We ran r2SCAN meta-GGA on a zinc atom occupying an indium lattice site neighboring an indium vacancy in bixbyite indium oxide [Ia3̄] (on the In site with 6 O neighbours at a mean 2.18 Å and the In site with 6 O neighbours at a mean 2.19 Å, net spin 0 μB at charge -2 and 1 μB at charge -3, in a metastable form at charge -2) (remark: one charge is never the lowest (negative U); the pair isn't bound at some charges) and found that its offset ΔQ of the potential energy curve minima for charge states -2 and -3 is 7.06 amu^½ Å and its largest atomic displacement between the -2 and -3 charge states is 1.24 Å.
We ran HSE06 hybrid DFT on a sulfur atom occupying a carbon lattice site neighboring a carbon vacancy in 4H-silicon carbide [P6₃mc] (on the hexagonal site of C and the quasi-cubic site of C, net spin 0 μB at charge +2 and 1 μB at charge +1) and found that its offset ΔQ of the potential energy curve minima for charge states +2 and +1 is 2.84 amu^½ Å and its largest atomic displacement between the +2 and +1 charge states is 0.40 Å.
We ran HSE06 hybrid DFT on a zinc atom occupying an yttrium lattice site in bixbyite yttrium oxide (on the Y site with 6 O neighbours at a mean 2.28 Å, net spin 1 μB at charge -2 and 0 μB at charge -3) (remark: it has rearranged away from the named sites; one charge is never the lowest (negative U)) and found that its offset ΔQ of the potential energy curve minima for charge states -2 and -3 is 3.55 amu^½ Å and its largest atomic displacement between the -2 and -3 charge states is 0.54 Å.
When a substitutional phosphorus atom neighboring a single vacancy in alpha-germanium (net spin 1 μB at charge 0 and 0 μB at charge -1) is calculated with HSE06 hybrid DFT (remark: the spin is unsure; depends on the cell's size), the offset ΔQ of the potential energy curve minima for charge states 0 and -1 is 2.85 amu^½ Å and the largest atomic displacement between the 0 and -1 charge states is 0.23 Å.
We ran HSE06 hybrid DFT on an O vacancy near the a-Al₂O₃/c-In₂O₃(001) (bixbyite) interface (4.1 Å into the amorphous Al2O3 from interface 2, at a site bonded to 3 Al) (remark: one site in one model; one charge is only metastable; a nearby site is lower; a lower state of another sort isn't counted; not converged with the cell's size; a lower structure may be missing; this method missed its lab check; includes rebonding) and found that its total mass-weighted displacement, +2/0 is 10.6 amu^½ Å.
We ran r2SCAN meta-GGA on a calcium atom occupying an aluminum lattice site neighboring an aluminum vacancy in wurtzite aluminum nitride (net spin 1 μB at charge -1 and 2 μB at charge -2, in a metastable form at charge -2) (remark: the spin is unsure; the pair isn't bound at some charges) and found that its offset ΔQ of the potential energy curve minima for charge states -1 and -2 is 2.16 amu^½ Å and its largest atomic displacement between the -1 and -2 charge states is 0.25 Å.
We ran HSE06 hybrid DFT on interstitial H near the interface of HfSiO4 on Si(001) (0.2 Å into the amorphous HfSiO4 from interface 1, the upper (001) face of Si against HfSiO4, bonded to 1 Si at charge +1, bonded to 1 Si at charge -1) (remark: one site in one model; one charge is only metastable; not converged with the cell's size; its depth differs with its charge; this method missed its lab check; includes rebonding) and found that its total mass-weighted displacement, +1/-1 is 16.0 amu^½ Å.
We ran HSE06 hybrid DFT on Ge on Si's site next to interstitial Si in diamond cubic Si [Fd-3m] (net spin 1 μB at charge +1 and 0 μB at charge 0, in a metastable form at charge +1) (remark: it has rearranged away from the named sites; one charge is never the lowest (negative U)) and found that its offset ΔQ of the potential energy curve minima for charge states +1 and 0 is 4.48 amu^½ Å and its largest atomic displacement between the +1 and 0 charge states is 0.59 Å.